DFT results

wz-AlN with a cation-site Ga concentration of 66.7% (no applied stress, one quasirandom Ga32Al16N48 supercell, single-domain homogeneous reversal by way of the h-BN-type structure) was studied in GGA-PBEsol (remark: the same calculation in r2SCAN+rVV10 missed its lab check; real films switch at far lower fields), where its forward-switching intrinsic Ec, from the steepest gradient of the energy–polarization path equals 40.1 MV/cm and its intrinsic Ec from the steepest slope of the path (backward) equals 40.1 MV/cm.
HfO2 (Pca2₁) doped with Ce at 6.25% of the cation sublattice (uniform switching with polar-spacer interchange, (111) film, ε_biax = +3%, one quasirandom Hf30Ce2O64 cell) was studied in r2SCAN+rVV10 (remark: this method missed its lab check; real films switch at far lower fields), where its forward-switching intrinsic Ec, from the steepest gradient of the energy–polarization path equals 10.4 MV/cm and its intrinsic Ec from the steepest slope of the path (backward) equals 10.4 MV/cm.
Within GGA-PBEsol, ZrO2 (Pca2₁) doped with Ge at 6.25% of the cation sublattice (film orientation (111), biaxial strain +2%, one Zr30Ge2O64 SQS, switching path: uniform, via tetragonal) (remark: the same calculation in r2SCAN+rVV10 missed its lab check; the polar phase is strongly distorted; the tetragonal structure is distorted; real films switch at far lower fields) is found to have a forward-switching intrinsic Ec, from the steepest gradient of the energy–polarization path of 8.6 MV/cm and an intrinsic Ec from the steepest slope of the path (backward) of 5.8 MV/cm.
Within r²SCAN, wz-ZnO with a cation-site Mg concentration of 16.7% ((0001) film, -1% biaxial strain, Zn40Mg8O48 SQS cell, homogeneous polarization switching via the h-BN-like structure) (remark: the same calculation in r2SCAN+rVV10 missed its lab check; real films switch at far lower fields) is found to have a forward-switching intrinsic Ec, from the steepest gradient of the energy–polarization path of 31.7 MV/cm and an intrinsic Ec from the steepest slope of the path (backward) of 31.6 MV/cm.
Within r²SCAN, polar orthorhombic (Pca21) HfO2 ((011) film at +1% biaxial strain, uniform polarization reversal with oxygen crossing the cation planes, through Pbcm) (remark: the same calculation in r2SCAN+rVV10 missed its lab check; real films switch at far lower fields) is found to have a forward-switching intrinsic Ec, from the steepest gradient of the energy–polarization path of 18.0 MV/cm and an intrinsic Ec from the steepest slope of the path (backward) of 18.0 MV/cm.
Within DFT-LDA, HfO2 doped with 12.5% W (cation-site basis) in the polar orthorhombic Pca2_1 phase, with 6.25% cation vacancies (cation-site basis) as charge compensation (zero pressure, single Hf26W4O64 SQS realization, uniform (no nucleation or domain walls) switching through the tetragonal phase) (remark: the same calculation in r2SCAN+rVV10 missed its lab check; the tetragonal structure is distorted; real films switch at far lower fields) is found to have a forward-switching intrinsic Ec, from the steepest gradient of the energy–polarization path of 27.9 MV/cm and an intrinsic Ec from the steepest slope of the path (backward) of 32.2 MV/cm.
Within r2SCAN+rVV10, o-Hf0.5Zr0.5O2 (Pca2₁, polar) (film orientation (001), biaxial strain 0%, one Hf16Zr16O64 SQS, switching path: uniform, via tetragonal) (remark: this method missed its lab check; real films switch at far lower fields) is found to have a forward-switching intrinsic Ec, from the steepest gradient of the energy–polarization path of 14.7 MV/cm and an intrinsic Ec from the steepest slope of the path (backward) of 14.7 MV/cm.
Within DFT-LDA, scandium-doped Hf0.5Zr0.5O2 in the polar Pca2_1 phase, Sc on 6.25% of cation sites with compensating V_O on 1.56% of O sites (film orientation (111), biaxial strain -1%, one Hf15Zr15Sc2O63 SQS, switching path: uniform, via tetragonal) (remark: the same calculation in r2SCAN+rVV10 missed its lab check; real films switch at far lower fields) is found to have a forward-switching intrinsic Ec, from the steepest gradient of the energy–polarization path of 10.8 MV/cm and an intrinsic Ec from the steepest slope of the path (backward) of 10.3 MV/cm.
Within r²SCAN, samarium-doped Hf0.5Zr0.5O2 in the polar Pca2_1 phase, Sm on 6.25% of cation sites with compensating V_O on 1.56% of O sites (all stresses relaxed to zero, one SQS model Hf15Zr15Sm2O63, homogeneous (not domain-wall) switching with polar and spacer layers swapped) (remark: the same calculation in r2SCAN+rVV10 missed its lab check; real films switch at far lower fields) is found to have a forward-switching intrinsic Ec, from the steepest gradient of the energy–polarization path of 10.8 MV/cm and an intrinsic Ec from the steepest slope of the path (backward) of 7.3 MV/cm.
Within GGA-PBEsol, cobalt-doped HfO2 in the polar Pca2_1 phase, Co on 6.25% of cation sites with compensating V_O on 3.12% of O sites (all stresses relaxed to zero, one SQS model Hf30Co2O62, homogeneous (not domain-wall) switching with polar and spacer layers swapped) (remark: the same calculation in r2SCAN+rVV10 missed its lab check; real films switch at far lower fields) is found to have a forward-switching intrinsic Ec, from the steepest gradient of the energy–polarization path of 12.9 MV/cm and an intrinsic Ec from the steepest slope of the path (backward) of 8.4 MV/cm.
wurtzite-type AlN substituted with beryllium on 6.25% of the cation sites and compensating nitrogen vacancies on 2.08% of the nitrogen sites (no applied stress, one quasirandom Al45Be3N47 supercell, single-domain homogeneous reversal by way of the h-BN-type structure) was studied in DFT-LDA (remark: the same calculation in r2SCAN+rVV10 missed its lab check; real films switch at far lower fields), where its forward-switching intrinsic Ec, from the steepest gradient of the energy–polarization path equals 24.4 MV/cm and its intrinsic Ec from the steepest slope of the path (backward) equals 24.2 MV/cm.
Within GGA-PBEsol, wurtzite AlN alloyed with Zn and Si at 25% and 25% of the cation sites, respectively (no applied stress, one quasirandom Al24Zn12Si12N48 supercell, single-domain homogeneous reversal by way of the h-BN-type structure) (remark: the same calculation in r2SCAN+rVV10 missed its lab check; real films switch at far lower fields) is found to have a forward-switching intrinsic Ec, from the steepest gradient of the energy–polarization path of 41.2 MV/cm and an intrinsic Ec from the steepest slope of the path (backward) of 39.4 MV/cm.
Within r2SCAN+rVV10, wz-Al0.75Sc0.25N with a cation-site Gd concentration of 8.33% (no applied stress, one quasirandom Al32Sc12Gd4N48 supercell, single-domain homogeneous reversal by way of the h-BN-type structure) (remark: this method missed its lab check; real films switch at far lower fields) is found to have a forward-switching intrinsic Ec, from the steepest gradient of the energy–polarization path of 18.0 MV/cm and an intrinsic Ec from the steepest slope of the path (backward) of 16.8 MV/cm.
Within GGA-PBEsol, chromium-doped Hf0.5Zr0.5O2 in the polar Pca2_1 phase, Cr on 6.25% of cation sites with compensating V_O on 1.56% of O sites (all stresses relaxed to zero, one SQS model Hf15Zr15Cr2O63, homogeneous (not domain-wall) switching with polar and spacer layers swapped) (remark: the same calculation in r2SCAN+rVV10 missed its lab check; another path to the same state is lower; real films switch at far lower fields) is found to have a forward-switching intrinsic Ec, from the steepest gradient of the energy–polarization path of 14.5 MV/cm and an intrinsic Ec from the steepest slope of the path (backward) of 9.3 MV/cm.
Within r2SCAN+rVV10, wurtzite GaN alloyed with Zn and Zr at 8.33% and 8.33% of the cation sites, respectively (no applied stress, one quasirandom Ga40Zn4Zr4N48 supercell, single-domain homogeneous reversal by way of the h-BN-type structure) (remark: this method missed its lab check; real films switch at far lower fields) is found to have a forward-switching intrinsic Ec, from the steepest gradient of the energy–polarization path of 31.1 MV/cm and an intrinsic Ec from the steepest slope of the path (backward) of 30.5 MV/cm.
Within r²SCAN, o-ZrO2 (Pca2₁, polar) ((111)-oriented film under -1% epitaxial (biaxial) strain, coherent switching by the shift-across (SA) path through Pbcm) (remark: the same calculation in r2SCAN+rVV10 missed its lab check; real films switch at far lower fields) is found to have a forward-switching intrinsic Ec, from the steepest gradient of the energy–polarization path of 14.3 MV/cm and an intrinsic Ec from the steepest slope of the path (backward) of 14.3 MV/cm.
Within DFT-LDA, Hf0.75Zr0.25O2 in the polar orthorhombic phase (space group Pca2_1, No. 29) with uncompensated V_O on 1.56% of O sites (zero pressure, single Hf24Zr8O63 SQS realization, uniform (no nucleation or domain walls) switching through the tetragonal phase) (remark: the same calculation in r2SCAN+rVV10 missed its lab check; real films switch at far lower fields) is found to have a forward-switching intrinsic Ec, from the steepest gradient of the energy–polarization path of 16.5 MV/cm and an intrinsic Ec from the steepest slope of the path (backward) of 16.8 MV/cm.
Within r²SCAN, polar orthorhombic (Pca21) Hf0.5Zr0.5O2 with Lu on 12.5% of the cation sites and Ta on 12.5% of the cation sites (stress-free, one quasi-random Hf12Zr12Lu4Ta4O64 cell, uniform polarization reversal through the tetragonal structure) (remark: the same calculation in r2SCAN+rVV10 missed its lab check; real films switch at far lower fields) is found to have a forward-switching intrinsic Ec, from the steepest gradient of the energy–polarization path of 11.6 MV/cm and an intrinsic Ec from the steepest slope of the path (backward) of 12.4 MV/cm.
Within r2SCAN+rVV10, wurtzite GaN with La on 16.7% of the cation sites (stress-free, one quasi-random Ga40La8N48 cell, uniform polarization reversal through the layered hexagonal structure) (remark: this method missed its lab check; real films switch at far lower fields) is found to have a forward-switching intrinsic Ec, from the steepest gradient of the energy–polarization path of 32.9 MV/cm and an intrinsic Ec from the steepest slope of the path (backward) of 32.5 MV/cm.
Within r²SCAN, Zr-doped polar orthorhombic (Pca2_1) HfO2 with Zr on 25% of cation sites, the dopants filling adjacent cation planes normal to the polar phase's c axis in turn (polarization flipped uniformly in a stress-free Hf24Zr8O64 cell, Pbcm route with oxygen moving to the other side of the cation planes) (remark: the same calculation in r2SCAN+rVV10 missed its lab check; real films switch at far lower fields) is found to have a forward-switching intrinsic Ec, from the steepest gradient of the energy–polarization path of 17.4 MV/cm and an intrinsic Ec from the steepest slope of the path (backward) of 17.4 MV/cm.
Within r2SCAN+rVV10, wz-AlN with a cation-site Sc concentration of 41.7% ((0001) film, +1% biaxial strain, Al28Sc20N48 SQS cell, homogeneous polarization switching via the h-BN-like structure) (remark: this method missed its lab check; real films switch at far lower fields) is found to have a forward-switching intrinsic Ec, from the steepest gradient of the energy–polarization path of 13.3 MV/cm and an intrinsic Ec from the steepest slope of the path (backward) of 13.5 MV/cm.
Within r²SCAN, barium-doped Hf0.5Zr0.5O2 in the polar Pca2_1 phase, Ba on 3.12% of cation sites with compensating V_O on 1.56% of O sites (all stresses relaxed to zero, one SQS model Zr16Hf15BaO63, homogeneous (not domain-wall) switching with polar and spacer layers swapped) (remark: the same calculation in r2SCAN+rVV10 missed its lab check; real films switch at far lower fields) is found to have a forward-switching intrinsic Ec, from the steepest gradient of the energy–polarization path of 11.5 MV/cm and an intrinsic Ec from the steepest slope of the path (backward) of 10.5 MV/cm.
polar orthorhombic (Pca21) HfO2 with Gd on 12.5% of the cation sites and Ta on 12.5% of the cation sites (stress-free, one quasi-random Hf24Gd4Ta4O64 cell, uniform polarization reversal through the tetragonal structure) was studied in DFT-LDA (remark: the same calculation in r2SCAN+rVV10 missed its lab check; real films switch at far lower fields), where its forward-switching intrinsic Ec, from the steepest gradient of the energy–polarization path equals 12.3 MV/cm and its intrinsic Ec from the steepest slope of the path (backward) equals 13.8 MV/cm.
Within r²SCAN, polar orthorhombic (Pca21) HfO2 with Gd on 12.5% of the cation sites and compensating vacancies on 3.12% of the O sites (stress-free, one quasi-random Hf28Gd4O62 cell, uniform polarization reversal through the tetragonal structure) (remark: the same calculation in r2SCAN+rVV10 missed its lab check; real films switch at far lower fields) is found to have a forward-switching intrinsic Ec, from the steepest gradient of the energy–polarization path of 10.5 MV/cm and an intrinsic Ec from the steepest slope of the path (backward) of 2.7 MV/cm.